[r2SCAN+rVV10 on rescaled PBEsol geometries] molybdenum disilicide, ledge along [1-10] on the (110)-oriented surface, C11b structure, unreconstructed, monolayer-high step (remark: not checked against measurements; not converged with the slab's thickness or the k-mesh; fitted to a few narrow terraces): step-step repulsion coefficient A (in an energy per length of A/w² for terraces of width w) = -847 meV Å
[LDA on rescaled PBEsol geometries] Rh in Fm-3m, step along [1-10] on the (110) surface, unreconstructed, one layer high (remark: not checked against measurements; not converged with the slab's thickness or the k-mesh; not resolved from the numerical error): step-step repulsion coefficient A (in an energy per length of A/w² for terraces of width w) = 92 meV Å